DFT results

Sr6Y2Cr4O15 (C2) | DFT-r2SCAN | magnetization M 0.0 Bohr magnetons per atom
LiBiHfZrO6 (F-43m), at 9 GPa | DFT-PBEsol | atomic volume 13 Å³ per atom